Computed values

Within optB88-vdW, I substituting for Se (site 1 of 3) in Pt5S5Se3Te2 (P3m1) (1 in 9) is found to have a density of states within about 0.4 eV of the Fermi level of 0.329 states/eV per atom.
Within GAM, a Mo substitutional on W (MoW) (site 4 of 4) in trigonal niobium tungsten aluminum nitride NbW4AlN6 (#156) (dopant: Mo, 25%) is found to have a density of states within about 0.4 eV of the Fermi level of 0.621 states/eV per atom.
A neutral N interstitial in NbCuAl2 (P4/mmm) (32-atom cell) was studied in HSE06, where its density of states within about 0.4 eV of the Fermi level equals 0.223 states/eV per atom.
Within r2SCAN+D3(BJ)-ATM, a neutral Sc antisite on the Ag site (ScAg) in tetragonal Sc-Pd-Ag compound Sc2PdAg (#123) (supercell size: 32 atoms) (remark: doubtful: the average over energy may be far from the value at the Fermi level itself, and can even change the other way) is found to have a density of states within about 0.4 eV of the Fermi level of 0.781 states/eV per atom.